Computed values

r²SCAN gives MgPd₃Sb [P2/m] a Pd-4d N(E_F) per eV per Pd atom of 0.23, a Sb-5s N(E_F) per eV per Sb atom of 0.076 and a Sb-5p N(E_F) per eV per Sb atom of 0.47. r²SCAN gives LaFe2P2 [I4/mmm] a La-5d N(E_F) per eV per La atom of 0.44, a La-4f N(E_F) per eV per La atom of 0.099, a Fe-3d N(E_F) per eV per Fe atom of 0.58 and a P-3p N(E_F) per eV per P atom of 0.10. r²SCAN predicts that NiRhIr₂ [C2/m] has a Ni-3d N(E_F) per eV per Ni atom of 1.12, a Rh-4d N(E_F) per eV per Rh atom of 0.90 and an Ir-5d N(E_F) per eV per Ir atom of 0.89. r²SCAN predicts that Au4Zn8Ga [Pmm2] has an Au-5d N(E_F) per eV per Au atom of 0.073, a Zn-3d N(E_F) per eV per Zn atom of 0.005, a Ga-4s N(E_F) per eV per Ga atom of 0.11 and a Ga-4p N(E_F) per eV per Ga atom of 0.30. r²SCAN gives Au₂AgSb [Pmc2₁] an Au-5d N(E_F) per eV per Au atom of 0.11, an Ag-4d N(E_F) per eV per Ag atom of 0.047, a Sb-5s N(E_F) per eV per Sb atom of 0.044 and a Sb-5p N(E_F) per eV per Sb atom of 0.59. r²SCAN predicts that Zr₅Si₂As₂ [Cmce] has a Zr-4d N(E_F) per eV per Zr atom of 0.47, a Si-3p N(E_F) per eV per Si atom of 0.063, an As-4s N(E_F) per eV per As atom of 0.004 and an As-4p N(E_F) per eV per As atom of 0.062. r²SCAN gives LaTiNbIr2 [I-4m2] a La-5d N(E_F) per eV per La atom of 0.69, a La-4f N(E_F) per eV per La atom of 0.062, a Ti-3d N(E_F) per eV per Ti atom of 0.67, a Nb-4d N(E_F) per eV per Nb atom of 0.56 and an Ir-5d N(E_F) per eV per Ir atom of 0.15. r²SCAN gives CaMgZn₁₀ [Pmmm] a Ca-3d N(E_F) per eV per Ca atom of 0.66 and a Zn-3d N(E_F) per eV per Zn atom of 0.007.